- orthorhombic SnSi2Ge3(010) surface in Imm2, No. 44, H-terminated 12.0 Å slab: SCAN VBM depth below vacuum 4.3 eV